{"formula": "GaGe2PtSr2", "sg": "P-6m2", "xc": "r²SCAN+rVV10", "current spin polarization P (majority minus minority) [%]": 0.0, "root-mean-square band velocity at E_F [10⁵ m/s]": 6.07, "ω_p,min over all directions [eV]": 0.83, "resistivity scaling figure of merit ρ_0 × λ [10⁻¹⁶ Ω m²]": 28.6, "product of bulk resistivity and mean free path along the most favourable axis [10⁻¹⁶ Ω m²]": 20.3, "worst-axis ρλ product [10⁻¹⁶ Ω m²]": 152.0}
{"formula": "B2Co3Lu", "sg": "P6/mmm", "xc": "r²SCAN+rVV10", "current spin polarization P (majority minus minority) [%]": 21, "root-mean-square band velocity at E_F [10⁵ m/s]": 3.78, "ω_p,min over all directions [eV]": 2.70, "resistivity scaling figure of merit ρ_0 × λ [10⁻¹⁶ Ω m²]": 16.4, "product of bulk resistivity and mean free path along the most favourable axis [10⁻¹⁶ Ω m²]": 9.7, "worst-axis ρλ product [10⁻¹⁶ Ω m²]": 25.1}
{"formula": "calcium metaniobate (CaNb2O6)", "sg": "C2/m", "xc": "DFT (PBE)", "electronic dielectric constant": 4.18, "lowest optical phonon frequency ω_opt(Γ) [cm⁻¹]": 136, "wavenumber of the highest vibrational mode at the Brillouin zone center with TO–LO splitting [cm⁻¹]": 867, "combined spectral width of the hyperbolic regions [cm⁻¹]": 592}
{"formula": "NSr3", "sg": "P6_3/mcm", "xc": "DFT (r2SCAN)", "width of the transparency window above the lowest plasmon [eV]": 0.00, "hyperbolic bandwidth [eV]": 0.00, "chroma": 10, "L*": 50, "red–green coordinate a*": 10, "yellowness (b*)": 0.00}